Computed values

Sc2SeO6 [P2_12_12_1], temperature: 300, mass of: Sc, mass: 88.9 by Boltzmann equation in r2SCAN, with Sc's mass set to 88.9 → wave-like tunneling fraction of the lattice thermal conductivity at room temperature from the Boltzmann transport equation in r2SCAN with the mass of one element altered 13.02 %, relative weight of four-phonon processes in the scattering of heat-conducting phonons at room temperature after changing the mass of one atomic species (r2SCAN Boltzmann transport) 4.0 %, mean free path above which phonons carry half of the heat at room temperature (Boltzmann transport equation, r²SCAN, altered mass for one element) 31.7 nm, lattice thermal conductivity along the a axis at room temperature from the Boltzmann transport equation in r2SCAN with the atomic mass of one element changed 4.08 W/m-K, r2SCAN lattice thermal conductivity κ_lat in the b direction at room temperature from the Boltzmann transport equation with one element's mass altered 3.34 W/m-K, κL along c at room temperature (r2SCAN BTE, mass of one atomic species changed) 3.63 W/m-K
BeB2C2 [Pmmn], temperature: 300, mass of: Be, mass: 36.0 by Boltzmann equation in r2SCAN, with Be's mass set to 36 → wave-like tunneling fraction of the lattice thermal conductivity at room temperature from the Boltzmann transport equation in r2SCAN with the mass of one element altered 1.31 %, relative weight of four-phonon processes in the scattering of heat-conducting phonons at room temperature after changing the mass of one atomic species (r2SCAN Boltzmann transport) 3.3 %, mean free path above which phonons carry half of the heat at room temperature (Boltzmann transport equation, r²SCAN, altered mass for one element) 29.4 nm, lattice thermal conductivity along the a axis at room temperature from the Boltzmann transport equation in r2SCAN with the atomic mass of one element changed 64.27 W/m-K, r2SCAN lattice thermal conductivity κ_lat in the b direction at room temperature from the Boltzmann transport equation with one element's mass altered 32.18 W/m-K, κL along c at room temperature (r2SCAN BTE, mass of one atomic species changed) 58.54 W/m-K
Li2ZnSiS4 [Pc], temperature: 300, mass of: Si, mass: 118.7 by Boltzmann equation in r2SCAN, with Si's mass set to 118.7 → wave-like tunneling fraction of the lattice thermal conductivity at room temperature from the Boltzmann transport equation in r2SCAN with the mass of one element altered 1.76 %, relative weight of four-phonon processes in the scattering of heat-conducting phonons at room temperature after changing the mass of one atomic species (r2SCAN Boltzmann transport) 9.3 %, mean free path above which phonons carry half of the heat at room temperature (Boltzmann transport equation, r²SCAN, altered mass for one element) 107.8 nm, lattice thermal conductivity along the a axis at room temperature from the Boltzmann transport equation in r2SCAN with the atomic mass of one element changed 8.93 W/m-K, r2SCAN lattice thermal conductivity κ_lat in the b direction at room temperature from the Boltzmann transport equation with one element's mass altered 7.79 W/m-K, κL along c at room temperature (r2SCAN BTE, mass of one atomic species changed) 7.99 W/m-K
Rb2Zn3O4 [C2/c], temperature: 300, mass of: Rb, mass: 250.0 by Boltzmann equation in r2SCAN, with Rb's mass set to 250 → wave-like tunneling fraction of the lattice thermal conductivity at room temperature from the Boltzmann transport equation in r2SCAN with the mass of one element altered 12.27 %, relative weight of four-phonon processes in the scattering of heat-conducting phonons at room temperature after changing the mass of one atomic species (r2SCAN Boltzmann transport) 8.6 %, mean free path above which phonons carry half of the heat at room temperature (Boltzmann transport equation, r²SCAN, altered mass for one element) 20.7 nm, lattice thermal conductivity along the a axis at room temperature from the Boltzmann transport equation in r2SCAN with the atomic mass of one element changed 1.69 W/m-K, r2SCAN lattice thermal conductivity κ_lat in the b direction at room temperature from the Boltzmann transport equation with one element's mass altered 1.64 W/m-K, κL along c at room temperature (r2SCAN BTE, mass of one atomic species changed) 2.42 W/m-K
Mg2CdO3 [P-3m1], temperature: 300, mass of: Cd, mass: 38.1 by Boltzmann equation in r2SCAN, with Cd's mass set to 38.1 → wave-like tunneling fraction of the lattice thermal conductivity at room temperature from the Boltzmann transport equation in r2SCAN with the mass of one element altered 2.87 %, relative weight of four-phonon processes in the scattering of heat-conducting phonons at room temperature after changing the mass of one atomic species (r2SCAN Boltzmann transport) 8.7 %, mean free path above which phonons carry half of the heat at room temperature (Boltzmann transport equation, r²SCAN, altered mass for one element) 15.7 nm, lattice thermal conductivity along the a axis at room temperature from the Boltzmann transport equation in r2SCAN with the atomic mass of one element changed 16.68 W/m-K, r2SCAN lattice thermal conductivity κ_lat in the b direction at room temperature from the Boltzmann transport equation with one element's mass altered 16.68 W/m-K, κL along c at room temperature (r2SCAN BTE, mass of one atomic species changed) 16.03 W/m-K
Mg2Te3O8 [C2/c], temperature: 300, mass of: Mg, mass: 65.4 by Boltzmann equation in r2SCAN, with Mg's mass set to 65.4 → wave-like tunneling fraction of the lattice thermal conductivity at room temperature from the Boltzmann transport equation in r2SCAN with the mass of one element altered 13.00 %, relative weight of four-phonon processes in the scattering of heat-conducting phonons at room temperature after changing the mass of one atomic species (r2SCAN Boltzmann transport) 7.0 %, mean free path above which phonons carry half of the heat at room temperature (Boltzmann transport equation, r²SCAN, altered mass for one element) 29.3 nm, lattice thermal conductivity along the a axis at room temperature from the Boltzmann transport equation in r2SCAN with the atomic mass of one element changed 3.10 W/m-K, r2SCAN lattice thermal conductivity κ_lat in the b direction at room temperature from the Boltzmann transport equation with one element's mass altered 2.63 W/m-K, κL along c at room temperature (r2SCAN BTE, mass of one atomic species changed) 3.36 W/m-K
half-Heusler ZrNiSn [F-43m], temperature: 300, mass of: Zr, mass: 47.9 by Boltzmann equation in r2SCAN+rVV10, with Zr's mass set to 47.9 → wave-like tunneling fraction of the lattice thermal conductivity at room temperature from the Boltzmann transport equation in r2SCAN with the mass of one element altered 0.43 %, relative weight of four-phonon processes in the scattering of heat-conducting phonons at room temperature after changing the mass of one atomic species (r2SCAN Boltzmann transport) 3.3 %, mean free path above which phonons carry half of the heat at room temperature (Boltzmann transport equation, r²SCAN, altered mass for one element) 97.1 nm, lattice thermal conductivity along the a axis at room temperature from the Boltzmann transport equation in r2SCAN with the atomic mass of one element changed 20.84 W/m-K, r2SCAN lattice thermal conductivity κ_lat in the b direction at room temperature from the Boltzmann transport equation with one element's mass altered 20.84 W/m-K, κL along c at room temperature (r2SCAN BTE, mass of one atomic species changed) 20.84 W/m-K
CdZn3Te4 [P-43m], temperature: 300, mass of: Cd, mass: 65.4 by Boltzmann equation in r2SCAN+rVV10, with Cd's mass set to 65.4 → wave-like tunneling fraction of the lattice thermal conductivity at room temperature from the Boltzmann transport equation in r2SCAN with the mass of one element altered 1.45 %, relative weight of four-phonon processes in the scattering of heat-conducting phonons at room temperature after changing the mass of one atomic species (r2SCAN Boltzmann transport) 24.3 %, mean free path above which phonons carry half of the heat at room temperature (Boltzmann transport equation, r²SCAN, altered mass for one element) 239.6 nm, lattice thermal conductivity along the a axis at room temperature from the Boltzmann transport equation in r2SCAN with the atomic mass of one element changed 10.35 W/m-K, r2SCAN lattice thermal conductivity κ_lat in the b direction at room temperature from the Boltzmann transport equation with one element's mass altered 10.35 W/m-K, κL along c at room temperature (r2SCAN BTE, mass of one atomic species changed) 10.35 W/m-K
Cs2Sn2O3 [Pnma], temperature: 300, mass of: Cs, mass: 39.1 by Boltzmann equation in r2SCAN+rVV10, with Cs's mass set to 39.1 → wave-like tunneling fraction of the lattice thermal conductivity at room temperature from the Boltzmann transport equation in r2SCAN with the mass of one element altered 12.65 %, relative weight of four-phonon processes in the scattering of heat-conducting phonons at room temperature after changing the mass of one atomic species (r2SCAN Boltzmann transport) 9.2 %, mean free path above which phonons carry half of the heat at room temperature (Boltzmann transport equation, r²SCAN, altered mass for one element) 19.4 nm, lattice thermal conductivity along the a axis at room temperature from the Boltzmann transport equation in r2SCAN with the atomic mass of one element changed 0.48 W/m-K, r2SCAN lattice thermal conductivity κ_lat in the b direction at room temperature from the Boltzmann transport equation with one element's mass altered 2.66 W/m-K, κL along c at room temperature (r2SCAN BTE, mass of one atomic species changed) 1.27 W/m-K
In3GaP4 [P-43m], temperature: 300, mass of: P, mass: 74.9 by Boltzmann equation in r2SCAN+rVV10, with P's mass set to 74.9 → wave-like tunneling fraction of the lattice thermal conductivity at room temperature from the Boltzmann transport equation in r2SCAN with the mass of one element altered 0.82 %, relative weight of four-phonon processes in the scattering of heat-conducting phonons at room temperature after changing the mass of one atomic species (r2SCAN Boltzmann transport) 10.5 %, mean free path above which phonons carry half of the heat at room temperature (Boltzmann transport equation, r²SCAN, altered mass for one element) 296.9 nm, lattice thermal conductivity along the a axis at room temperature from the Boltzmann transport equation in r2SCAN with the atomic mass of one element changed 23.22 W/m-K, r2SCAN lattice thermal conductivity κ_lat in the b direction at room temperature from the Boltzmann transport equation with one element's mass altered 23.22 W/m-K, κL along c at room temperature (r2SCAN BTE, mass of one atomic species changed) 23.22 W/m-K
LuAsO4 [I4_1/a], temperature: 300, grain: 20, mass of: As, mass: 50.9 by Boltzmann equation in r2SCAN, with As's mass set to 50.9 → wave-like tunneling fraction of the lattice thermal conductivity at room temperature from the Boltzmann transport equation in r2SCAN with the mass of one element altered 2.40 %, relative weight of four-phonon processes in the scattering of heat-conducting phonons at room temperature after changing the mass of one atomic species (r2SCAN Boltzmann transport) 2.5 %, mean free path above which phonons carry half of the heat at room temperature (Boltzmann transport equation, r²SCAN, altered mass for one element) 56.3 nm, lattice thermal conductivity along the a axis at room temperature from the Boltzmann transport equation in r2SCAN with the atomic mass of one element changed 10.35 W/m-K, r2SCAN lattice thermal conductivity κ_lat in the b direction at room temperature from the Boltzmann transport equation with one element's mass altered 10.35 W/m-K, κL along c at room temperature (r2SCAN BTE, mass of one atomic species changed) 7.01 W/m-K
Y2Se2S [Immm], temperature: 300, mass of: S, mass: 127.6 by Boltzmann equation in r2SCAN, with S's mass set to 127.6 → wave-like tunneling fraction of the lattice thermal conductivity at room temperature from the Boltzmann transport equation in r2SCAN with the mass of one element altered 1.60 %, relative weight of four-phonon processes in the scattering of heat-conducting phonons at room temperature after changing the mass of one atomic species (r2SCAN Boltzmann transport) 9.5 %, mean free path above which phonons carry half of the heat at room temperature (Boltzmann transport equation, r²SCAN, altered mass for one element) 29.0 nm, lattice thermal conductivity along the a axis at room temperature from the Boltzmann transport equation in r2SCAN with the atomic mass of one element changed 9.15 W/m-K, r2SCAN lattice thermal conductivity κ_lat in the b direction at room temperature from the Boltzmann transport equation with one element's mass altered 7.60 W/m-K, κL along c at room temperature (r2SCAN BTE, mass of one atomic species changed) 3.92 W/m-K
Au2InGaO4 [P-3m1], temperature: 300, mass of: Au, mass: 107.9 by Boltzmann equation in r2SCAN, with Au's mass set to 107.9 → wave-like tunneling fraction of the lattice thermal conductivity at room temperature from the Boltzmann transport equation in r2SCAN with the mass of one element altered 1.79 %, relative weight of four-phonon processes in the scattering of heat-conducting phonons at room temperature after changing the mass of one atomic species (r2SCAN Boltzmann transport) 10.8 %, mean free path above which phonons carry half of the heat at room temperature (Boltzmann transport equation, r²SCAN, altered mass for one element) 65.5 nm, lattice thermal conductivity along the a axis at room temperature from the Boltzmann transport equation in r2SCAN with the atomic mass of one element changed 10.42 W/m-K, r2SCAN lattice thermal conductivity κ_lat in the b direction at room temperature from the Boltzmann transport equation with one element's mass altered 10.42 W/m-K, κL along c at room temperature (r2SCAN BTE, mass of one atomic species changed) 21.47 W/m-K
alpha-NaFeO2-type SrHfN2, temperature: 300, mass of: Hf, mass: 91.2 by Boltzmann equation in r2SCAN, with Hf's mass set to 91.2 → wave-like tunneling fraction of the lattice thermal conductivity at room temperature from the Boltzmann transport equation in r2SCAN with the mass of one element altered 3.92 %, relative weight of four-phonon processes in the scattering of heat-conducting phonons at room temperature after changing the mass of one atomic species (r2SCAN Boltzmann transport) 15.7 %, mean free path above which phonons carry half of the heat at room temperature (Boltzmann transport equation, r²SCAN, altered mass for one element) 11.2 nm, lattice thermal conductivity along the a axis at room temperature from the Boltzmann transport equation in r2SCAN with the atomic mass of one element changed 8.26 W/m-K, r2SCAN lattice thermal conductivity κ_lat in the b direction at room temperature from the Boltzmann transport equation with one element's mass altered 8.26 W/m-K, κL along c at room temperature (r2SCAN BTE, mass of one atomic species changed) 7.30 W/m-K
MgAl2GeN4 [Pmn2_1], temperature: 300, mass of: Ge, mass: 28.1 by Boltzmann equation in r2SCAN, with Ge's mass set to 28.1 → wave-like tunneling fraction of the lattice thermal conductivity at room temperature from the Boltzmann transport equation in r2SCAN with the mass of one element altered 0.31 %, relative weight of four-phonon processes in the scattering of heat-conducting phonons at room temperature after changing the mass of one atomic species (r2SCAN Boltzmann transport) 2.0 %, mean free path above which phonons carry half of the heat at room temperature (Boltzmann transport equation, r²SCAN, altered mass for one element) 285.7 nm, lattice thermal conductivity along the a axis at room temperature from the Boltzmann transport equation in r2SCAN with the atomic mass of one element changed 118.01 W/m-K, r2SCAN lattice thermal conductivity κ_lat in the b direction at room temperature from the Boltzmann transport equation with one element's mass altered 114.87 W/m-K, κL along c at room temperature (r2SCAN BTE, mass of one atomic species changed) 124.00 W/m-K
chalcopyrite CdSiAs2 [I-42d], temperature: 300, mass of: Cd, mass: 24.3 by Boltzmann equation in r2SCAN, with Cd's mass set to 24.3 → wave-like tunneling fraction of the lattice thermal conductivity at room temperature from the Boltzmann transport equation in r2SCAN with the mass of one element altered 0.67 %, relative weight of four-phonon processes in the scattering of heat-conducting phonons at room temperature after changing the mass of one atomic species (r2SCAN Boltzmann transport) 15.2 %, mean free path above which phonons carry half of the heat at room temperature (Boltzmann transport equation, r²SCAN, altered mass for one element) 201.1 nm, lattice thermal conductivity along the a axis at room temperature from the Boltzmann transport equation in r2SCAN with the atomic mass of one element changed 17.36 W/m-K, r2SCAN lattice thermal conductivity κ_lat in the b direction at room temperature from the Boltzmann transport equation with one element's mass altered 17.36 W/m-K, κL along c at room temperature (r2SCAN BTE, mass of one atomic species changed) 15.19 W/m-K
Mg2Si2SbP3 [C2], temperature: 300, grain: 20, mass of: Sb, mass: 74.9 by Boltzmann equation in r2SCAN, with Sb's mass set to 74.9 → wave-like tunneling fraction of the lattice thermal conductivity at room temperature from the Boltzmann transport equation in r2SCAN with the mass of one element altered 0.71 %, relative weight of four-phonon processes in the scattering of heat-conducting phonons at room temperature after changing the mass of one atomic species (r2SCAN Boltzmann transport) 7.1 %, mean free path above which phonons carry half of the heat at room temperature (Boltzmann transport equation, r²SCAN, altered mass for one element) 174.2 nm, lattice thermal conductivity along the a axis at room temperature from the Boltzmann transport equation in r2SCAN with the atomic mass of one element changed 15.19 W/m-K, r2SCAN lattice thermal conductivity κ_lat in the b direction at room temperature from the Boltzmann transport equation with one element's mass altered 14.53 W/m-K, κL along c at room temperature (r2SCAN BTE, mass of one atomic species changed) 16.84 W/m-K
ZnBeO2 [Pna21], temperature: 300, mass of: Be, mass: 65.4 by Boltzmann equation in r2SCAN, with Be's mass set to 65.4 → wave-like tunneling fraction of the lattice thermal conductivity at room temperature from the Boltzmann transport equation in r2SCAN with the mass of one element altered 1.49 %, relative weight of four-phonon processes in the scattering of heat-conducting phonons at room temperature after changing the mass of one atomic species (r2SCAN Boltzmann transport) 4.3 %, mean free path above which phonons carry half of the heat at room temperature (Boltzmann transport equation, r²SCAN, altered mass for one element) 191.5 nm, lattice thermal conductivity along the a axis at room temperature from the Boltzmann transport equation in r2SCAN with the atomic mass of one element changed 22.19 W/m-K, r2SCAN lattice thermal conductivity κ_lat in the b direction at room temperature from the Boltzmann transport equation with one element's mass altered 27.68 W/m-K, κL along c at room temperature (r2SCAN BTE, mass of one atomic species changed) 26.35 W/m-K
MgGaAlTe4 [I-4], temperature: 300, mass of: Mg, mass: 112.4 by Boltzmann equation in r2SCAN, with Mg's mass set to 112.4 → wave-like tunneling fraction of the lattice thermal conductivity at room temperature from the Boltzmann transport equation in r2SCAN with the mass of one element altered 1.02 %, relative weight of four-phonon processes in the scattering of heat-conducting phonons at room temperature after changing the mass of one atomic species (r2SCAN Boltzmann transport) 8.1 %, mean free path above which phonons carry half of the heat at room temperature (Boltzmann transport equation, r²SCAN, altered mass for one element) 93.5 nm, lattice thermal conductivity along the a axis at room temperature from the Boltzmann transport equation in r2SCAN with the atomic mass of one element changed 3.64 W/m-K, r2SCAN lattice thermal conductivity κ_lat in the b direction at room temperature from the Boltzmann transport equation with one element's mass altered 3.64 W/m-K, κL along c at room temperature (r2SCAN BTE, mass of one atomic species changed) 4.49 W/m-K
HgCd3S4 [Pmn2_1], temperature: 300, mass of: Hg, mass: 112.4 by Boltzmann equation in r2SCAN, with Hg's mass set to 112.4 → wave-like tunneling fraction of the lattice thermal conductivity at room temperature from the Boltzmann transport equation in r2SCAN with the mass of one element altered 4.91 %, relative weight of four-phonon processes in the scattering of heat-conducting phonons at room temperature after changing the mass of one atomic species (r2SCAN Boltzmann transport) 39.9 %, mean free path above which phonons carry half of the heat at room temperature (Boltzmann transport equation, r²SCAN, altered mass for one element) 54.5 nm, lattice thermal conductivity along the a axis at room temperature from the Boltzmann transport equation in r2SCAN with the atomic mass of one element changed 3.15 W/m-K, r2SCAN lattice thermal conductivity κ_lat in the b direction at room temperature from the Boltzmann transport equation with one element's mass altered 3.37 W/m-K, κL along c at room temperature (r2SCAN BTE, mass of one atomic species changed) 3.49 W/m-K
ternary skutterudite Rh2Ge3S3 [R-3], temperature: 300, mass of: Rh, mass: 300.0 by Boltzmann equation in r2SCAN, with Rh's mass set to 300 → wave-like tunneling fraction of the lattice thermal conductivity at room temperature from the Boltzmann transport equation in r2SCAN with the mass of one element altered 1.00 %, relative weight of four-phonon processes in the scattering of heat-conducting phonons at room temperature after changing the mass of one atomic species (r2SCAN Boltzmann transport) 2.0 %, mean free path above which phonons carry half of the heat at room temperature (Boltzmann transport equation, r²SCAN, altered mass for one element) 241.1 nm, lattice thermal conductivity along the a axis at room temperature from the Boltzmann transport equation in r2SCAN with the atomic mass of one element changed 13.09 W/m-K, r2SCAN lattice thermal conductivity κ_lat in the b direction at room temperature from the Boltzmann transport equation with one element's mass altered 13.09 W/m-K, κL along c at room temperature (r2SCAN BTE, mass of one atomic species changed) 13.63 W/m-K
kesterite Ag2ZnGeS4 [I-4], temperature: 300, mass of: Ag, mass: 27.0 by Boltzmann equation in r2SCAN, with Ag's mass set to 27 → wave-like tunneling fraction of the lattice thermal conductivity at room temperature from the Boltzmann transport equation in r2SCAN with the mass of one element altered 13.93 %, relative weight of four-phonon processes in the scattering of heat-conducting phonons at room temperature after changing the mass of one atomic species (r2SCAN Boltzmann transport) 26.9 %, mean free path above which phonons carry half of the heat at room temperature (Boltzmann transport equation, r²SCAN, altered mass for one element) 12.8 nm, lattice thermal conductivity along the a axis at room temperature from the Boltzmann transport equation in r2SCAN with the atomic mass of one element changed 1.53 W/m-K, r2SCAN lattice thermal conductivity κ_lat in the b direction at room temperature from the Boltzmann transport equation with one element's mass altered 1.53 W/m-K, κL along c at room temperature (r2SCAN BTE, mass of one atomic species changed) 1.48 W/m-K
Li2InAlSe4 [I-4], temperature: 300, mass of: Li, mass: 107.9 by Boltzmann equation in r2SCAN+rVV10, with Li's mass set to 107.9 → wave-like tunneling fraction of the lattice thermal conductivity at room temperature from the Boltzmann transport equation in r2SCAN with the mass of one element altered 2.00 %, relative weight of four-phonon processes in the scattering of heat-conducting phonons at room temperature after changing the mass of one atomic species (r2SCAN Boltzmann transport) 13.0 %, mean free path above which phonons carry half of the heat at room temperature (Boltzmann transport equation, r²SCAN, altered mass for one element) 106.1 nm, lattice thermal conductivity along the a axis at room temperature from the Boltzmann transport equation in r2SCAN with the atomic mass of one element changed 3.26 W/m-K, r2SCAN lattice thermal conductivity κ_lat in the b direction at room temperature from the Boltzmann transport equation with one element's mass altered 3.26 W/m-K, κL along c at room temperature (r2SCAN BTE, mass of one atomic species changed) 4.15 W/m-K
hexagonal ZnIn2S4 [P-3m1], temperature: 300, mass of: S, mass: 79.0 by Boltzmann equation in r2SCAN+rVV10, with S's mass set to 79 → wave-like tunneling fraction of the lattice thermal conductivity at room temperature from the Boltzmann transport equation in r2SCAN with the mass of one element altered 4.08 %, relative weight of four-phonon processes in the scattering of heat-conducting phonons at room temperature after changing the mass of one atomic species (r2SCAN Boltzmann transport) 13.0 %, mean free path above which phonons carry half of the heat at room temperature (Boltzmann transport equation, r²SCAN, altered mass for one element) 25.4 nm, lattice thermal conductivity along the a axis at room temperature from the Boltzmann transport equation in r2SCAN with the atomic mass of one element changed 4.88 W/m-K, r2SCAN lattice thermal conductivity κ_lat in the b direction at room temperature from the Boltzmann transport equation with one element's mass altered 4.88 W/m-K, κL along c at room temperature (r2SCAN BTE, mass of one atomic species changed) 0.66 W/m-K
In2HfO5 [Pnma], temperature: 300, mass of: Hf, mass: 47.9 by Boltzmann equation in r2SCAN, with Hf's mass set to 47.9 → wave-like tunneling fraction of the lattice thermal conductivity at room temperature from the Boltzmann transport equation in r2SCAN with the mass of one element altered 29.46 %, relative weight of four-phonon processes in the scattering of heat-conducting phonons at room temperature after changing the mass of one atomic species (r2SCAN Boltzmann transport) 9.9 %, mean free path above which phonons carry half of the heat at room temperature (Boltzmann transport equation, r²SCAN, altered mass for one element) 15.5 nm, lattice thermal conductivity along the a axis at room temperature from the Boltzmann transport equation in r2SCAN with the atomic mass of one element changed 2.92 W/m-K, r2SCAN lattice thermal conductivity κ_lat in the b direction at room temperature from the Boltzmann transport equation with one element's mass altered 2.87 W/m-K, κL along c at room temperature (r2SCAN BTE, mass of one atomic species changed) 2.21 W/m-K
KErTe2 [R-3m], temperature: 300, mass of: K, mass: 133.0 by Boltzmann equation in r2SCAN, with K's mass set to 133 → wave-like tunneling fraction of the lattice thermal conductivity at room temperature from the Boltzmann transport equation in r2SCAN with the mass of one element altered 3.24 %, relative weight of four-phonon processes in the scattering of heat-conducting phonons at room temperature after changing the mass of one atomic species (r2SCAN Boltzmann transport) 12.1 %, mean free path above which phonons carry half of the heat at room temperature (Boltzmann transport equation, r²SCAN, altered mass for one element) 14.8 nm, lattice thermal conductivity along the a axis at room temperature from the Boltzmann transport equation in r2SCAN with the atomic mass of one element changed 2.34 W/m-K, r2SCAN lattice thermal conductivity κ_lat in the b direction at room temperature from the Boltzmann transport equation with one element's mass altered 2.34 W/m-K, κL along c at room temperature (r2SCAN BTE, mass of one atomic species changed) 1.45 W/m-K
BaSb2O6 [P-31m], temperature: 300, mass of: Ba, mass: 40.1 by Boltzmann equation in r2SCAN, with Ba's mass set to 40.1 → wave-like tunneling fraction of the lattice thermal conductivity at room temperature from the Boltzmann transport equation in r2SCAN with the mass of one element altered 2.09 %, relative weight of four-phonon processes in the scattering of heat-conducting phonons at room temperature after changing the mass of one atomic species (r2SCAN Boltzmann transport) 4.5 %, mean free path above which phonons carry half of the heat at room temperature (Boltzmann transport equation, r²SCAN, altered mass for one element) 35.6 nm, lattice thermal conductivity along the a axis at room temperature from the Boltzmann transport equation in r2SCAN with the atomic mass of one element changed 12.90 W/m-K, r2SCAN lattice thermal conductivity κ_lat in the b direction at room temperature from the Boltzmann transport equation with one element's mass altered 12.90 W/m-K, κL along c at room temperature (r2SCAN BTE, mass of one atomic species changed) 4.47 W/m-K
cation-ordered wurtzite Zn3WN4, temperature: 300, mass of: W, mass: 96.0 by Boltzmann equation in r2SCAN, with W's mass set to 96 → wave-like tunneling fraction of the lattice thermal conductivity at room temperature from the Boltzmann transport equation in r2SCAN with the mass of one element altered 0.84 %, relative weight of four-phonon processes in the scattering of heat-conducting phonons at room temperature after changing the mass of one atomic species (r2SCAN Boltzmann transport) 6.0 %, mean free path above which phonons carry half of the heat at room temperature (Boltzmann transport equation, r²SCAN, altered mass for one element) 244.8 nm, lattice thermal conductivity along the a axis at room temperature from the Boltzmann transport equation in r2SCAN with the atomic mass of one element changed 30.56 W/m-K, r2SCAN lattice thermal conductivity κ_lat in the b direction at room temperature from the Boltzmann transport equation with one element's mass altered 28.79 W/m-K, κL along c at room temperature (r2SCAN BTE, mass of one atomic species changed) 35.37 W/m-K
SrY2O4 [Pnma], temperature: 300, mass of: Sr, mass: 40.1 by Boltzmann equation in r2SCAN, with Sr's mass set to 40.1 → wave-like tunneling fraction of the lattice thermal conductivity at room temperature from the Boltzmann transport equation in r2SCAN with the mass of one element altered 10.70 %, relative weight of four-phonon processes in the scattering of heat-conducting phonons at room temperature after changing the mass of one atomic species (r2SCAN Boltzmann transport) 10.5 %, mean free path above which phonons carry half of the heat at room temperature (Boltzmann transport equation, r²SCAN, altered mass for one element) 20.4 nm, lattice thermal conductivity along the a axis at room temperature from the Boltzmann transport equation in r2SCAN with the atomic mass of one element changed 3.22 W/m-K, r2SCAN lattice thermal conductivity κ_lat in the b direction at room temperature from the Boltzmann transport equation with one element's mass altered 8.12 W/m-K, κL along c at room temperature (r2SCAN BTE, mass of one atomic species changed) 3.08 W/m-K
ZnBe3Se4 [R3m], temperature: 300, mass of: Be, mass: 8.1 by Boltzmann equation in r2SCAN, with Be's mass set to 8.1 → wave-like tunneling fraction of the lattice thermal conductivity at room temperature from the Boltzmann transport equation in r2SCAN with the mass of one element altered 0.89 %, relative weight of four-phonon processes in the scattering of heat-conducting phonons at room temperature after changing the mass of one atomic species (r2SCAN Boltzmann transport) 8.6 %, mean free path above which phonons carry half of the heat at room temperature (Boltzmann transport equation, r²SCAN, altered mass for one element) 99.0 nm, lattice thermal conductivity along the a axis at room temperature from the Boltzmann transport equation in r2SCAN with the atomic mass of one element changed 31.68 W/m-K, r2SCAN lattice thermal conductivity κ_lat in the b direction at room temperature from the Boltzmann transport equation with one element's mass altered 31.68 W/m-K, κL along c at room temperature (r2SCAN BTE, mass of one atomic species changed) 18.25 W/m-K
γ-GaSe, temperature: 300, mass of: Ga, mass: 27.0 by Boltzmann equation in r2SCAN+D4, with Ga's mass set to 27 → wave-like tunneling fraction of the lattice thermal conductivity at room temperature from the Boltzmann transport equation in r2SCAN with the mass of one element altered 0.10 %, relative weight of four-phonon processes in the scattering of heat-conducting phonons at room temperature after changing the mass of one atomic species (r2SCAN Boltzmann transport) 9.3 %, mean free path above which phonons carry half of the heat at room temperature (Boltzmann transport equation, r²SCAN, altered mass for one element) 101.4 nm, lattice thermal conductivity along the a axis at room temperature from the Boltzmann transport equation in r2SCAN with the atomic mass of one element changed 35.80 W/m-K, r2SCAN lattice thermal conductivity κ_lat in the b direction at room temperature from the Boltzmann transport equation with one element's mass altered 35.80 W/m-K, κL along c at room temperature (r2SCAN BTE, mass of one atomic species changed) 2.19 W/m-K
chalcopyrite CuGaS2, temperature: 300, mass of: Ga, mass: 27.0 by Boltzmann equation in r2SCAN, with Ga's mass set to 27 → wave-like tunneling fraction of the lattice thermal conductivity at room temperature from the Boltzmann transport equation in r2SCAN with the mass of one element altered 1.59 %, relative weight of four-phonon processes in the scattering of heat-conducting phonons at room temperature after changing the mass of one atomic species (r2SCAN Boltzmann transport) 12.1 %, mean free path above which phonons carry half of the heat at room temperature (Boltzmann transport equation, r²SCAN, altered mass for one element) 298.4 nm, lattice thermal conductivity along the a axis at room temperature from the Boltzmann transport equation in r2SCAN with the atomic mass of one element changed 7.45 W/m-K, r2SCAN lattice thermal conductivity κ_lat in the b direction at room temperature from the Boltzmann transport equation with one element's mass altered 7.45 W/m-K, κL along c at room temperature (r2SCAN BTE, mass of one atomic species changed) 8.32 W/m-K